DFT results

## orthorhombic CdZnGeO₄ (Pmma, orthorhombic)
PBEsol results
Debye characteristic temperature from elastic data: 454.5 K

## triclinic HfTaTiRuO₈ (P1̄, triclinic)
r2SCAN results
atomic volume: 11 Å³/atom

## tetragonal HfTi₂N₃ (I4/mmm, tetragonal), neutral point defect V_Ti, supercell size: 30 atoms
PBE results
mean density of states in a window of roughly ±0.4 eV centred on EF: 0.288 states/eV per atom

## trigonal magnesium silicon nitride (MgSiN₂) (P3m1, trigonal), (112̄0) face, t_film = 10.8 Å
PBEsol results
avg. NN distance rNN: 1.770 angstrom
film thickness measured between the outermost atomic centers: 9.923 angstrom
minimum atomic pair distance r_min: 1.630 angstrom

## trigonal Al₂NP (P3m1, trigonal), point defect Se_P, Se doping level: 11.1%
r2SCAN results
theoretical ε(lowest unoccupied) − ε(highest occupied): 0.000 eV

## vacancy-ordered double perovskite Rb₂HfI₆
PBE results
crystal density: 4.464 g/cc
avg. NN distance rNN: 3.152 angstrom
cell parameter a: 11.82 angstrom
mean I NN distance: 2.857 angstrom

## hexagonal molybdenum mononitride (MoN) (P6₃/mmc, hexagonal)
LDA results
mean density of states in a window of roughly ±0.4 eV centred on EF: 0.429 states/eV per atom

## cubic Zr₃TiPd₄Sn₄ (P4̄3m, cubic)
MACE-MPA-0 (machine-learned potential) results
ΔHf: -0.7 eV/atom

## monoclinic HfZrS₃Se (Pm, monoclinic), point defect P_S (site 3 of 3), 1 out of 12
PBE results
remark: doubtful: it includes the strain energy of another functional's geometry
substitution energy E_sub: 2.5 eV

## hexagonal Tl₃Pb (P6₃/mmc, hexagonal), (0001) face, t_film = 11.2 Å
PBE results
remark: doubtful: it includes the strain energy of another functional's geometry
surface energy: 0.2 J m-2

## B1 zirconium nitride, (001) face, t_film = 15.9 Å
PBEsol results
remark: doubtful: the k-mesh, or the interpolation on it, may be too coarse
E_vac − EF: 2.4 eV
experimental value: ZrN (Fm-3m): work function 3.9 eV

## TaVMoO₈, atomically thin sheet
r2SCAN+D3(BJ) results
remark: doubtful
E_vac − E_VBM: 9.2 eV

## monoclinic Pb₄S₂SeTe (P2/m, monoclinic), neutral point defect V_S (site 2 of 2), 32-atom cell, chemical potentials of the pure elements
PET-OMAD-S (machine-learned potential) results
E_form: 2.1 eV

## trigonal WMoS₂Se₂ (P3m1, trigonal), neutral point defect V_Se (site 3 of 4), 36-atom cell, chemical potentials of the pure elements
r2SCAN+D3(BJ) results
E_form: 2.9 eV

## trigonal TiMo₇N₈ (P3m1, trigonal), point defect P_N (site 2 of 4), 1 out of 16
PBE results
substitution energy E_sub: 1.8 eV

## orthorhombic Fe₂CoNi (Pmmm, orthorhombic), point defect Ru_Co, Ru doping level: 12.5%
PBEsol results
mean density of states in a window of roughly ±0.4 eV centred on EF: 1.203 states/eV per atom
spin polarisation near the Fermi level: -13.88 %
net μ_spin per cell: 51.9 μ_B
largest local magnetic moment (spin contribution): 2.403 μ_B

## orthorhombic HfZrN (Pmn2₁, orthorhombic), (100) face, t_film = 4.9 Å
SevenNet-l3i5 (machine-learned potential) results
surface energy: 1.5 J m-2

## monoclinic In₃Ga₂Al₃PN₇ (Cm, monoclinic)
vdW-DF results
ΔH_mix relative to In₃Ga₂Al₃P₈ (Cm) and In₃Ga₂Al₃N₈ (Cm): 66.78 meV per atom

## rhombohedral CdHgSSe (R3m, rhombohedral), (112̄0) face, t_film = 8.5 Å
revPBE+D3(BJ) results
CBM depth below vacuum: 4.5 eV

## Sc2AlInN4 (Pmmm)
MACE-MPA-0+D3(BJ) (machine-learned potential) results
Voigt–Reuss–Hill shear modulus: 136.8 GPa
Young's modulus (Voigt–Reuss–Hill average): 338.6 GPa
highest Γ-point phonon frequency of the simulation cell: 598.0 cm-1
ΔH_mix relative to Sc₃InN₄ (Pmmm) and Al₃InN₄ (Pmmm): 40.52 meV per atom
isotropic Poisson ratio (VRH): 0.238
longitudinal wave velocity of the polycrystalline aggregate: 8.537 km/s

## SnSi2Ge3 (P3m1), (11-20) surface, 6.1 Å film, hydrogen-capped
PBEsol results
z_max − z_min of the non-H nuclei in the slab: 4.323 angstrom
shortest distance between non-H atoms: 2.392 angstrom

## orthorhombic titanium orthosilicate (TiSiO₄) (Cmmm, orthorhombic), (100) face, t_film = 12.5 Å
PBEsol results
theoretical min. direct gap: 1.218 eV

## anatase HfO2 (I41/amd), (110) surface, 4.2 Å film
MACE-MPA-0+D3(BJ) (machine-learned potential) results
surface energy: 2.0 J m-2

## monoclinic aluminum niobate (C2/m, monoclinic), (100) face, t_film = 17.4 Å
PBEsol results
avg. NN distance rNN: 1.861 angstrom
film thickness measured between the outermost atomic centers: 15.99 angstrom
minimum atomic pair distance r_min: 1.780 angstrom

## orthorhombic LaYAl₂O₆ (Imm2, orthorhombic), neutral point defect Al_Y, 40-atom cell, chemical potentials of the pure elements
LAK results
remark: doubtful: it includes the strain energy of another functional's geometry
E_form: 4.4 eV

## InAlSb2 (P3m1), (11-20) surface, 9.1 Å film
PBEsol results
remark: doubtful: it includes the strain energy of another functional's geometry
surface energy: 0.4 J m-2

## monoclinic W₂MoS₄Se₂ (Cm, monoclinic), atomically thin sheet, 2L
LDA results
remark: doubtful
electron band mass: 0.51 m0

## Ge3Si (R-3m), (10-11) surface, 10.3 Å film, hydrogen-capped
PBEsol results
z_max − z_min of the non-H nuclei in the slab: 9.595 angstrom
shortest distance between non-H atoms: 2.352 angstrom

## rhombohedral In₂GaAlS₆ (R3, rhombohedral), point defect Sn_In (site 1 of 2), 1 out of 6
PBEsol results
remark: doubtful
net μ_spin per cell: 0.249 μ_B
largest local magnetic moment (spin contribution): 0.045 μ_B

## hexagonal SrAgAs (P6₃/mmc, hexagonal)
LDA results
theoretical ε(lowest unoccupied) − ε(highest occupied): 0.000 eV

## trigonal Ta₂NbC₃ (P3̄m1, trigonal), (101̄0) face, t_film = 8.2 Å
PBEsol results
mean density of states in a window of roughly ±0.2 eV centred on EF: 0.370 states/eV per atom

## hexagonal ordered Hf₀.₅Zr₀.₅N (P6̄m2, hexagonal)
PBE results
bulk modulus B: 255 GPa